Computed values

When unstrained HfO2 (phase not stated) is measured, the band gap is 6.07 eV. When HfO2 [Pbcn] (uniaxially strained by +1.5% along [001], zero transverse strain) is calculated with GW (G0W0@r2SCAN), the theoretical band gap is 6.62 eV.